DFT results

DFT-PBE gives the (010) Ni2GeSi surface (space group P21/m, monoclinic) (3.4 Å slab) a surface energy of 1.4 J/m².
WC gives body-centered cubic gold a density of states within about 0.4 eV of the Fermi level of 0.277 states/eV per atom.